First-principles data

crystal	case	functional	H-Br distance (forming bond) [Å]	MBO(H···Br) for the bond being formed
the transition state of the gas-phase protolysis SiBr4 + H2O2 → SiBr3OOH + HBr	singlet path	ωB97X-D3(BJ)	1.77	0.44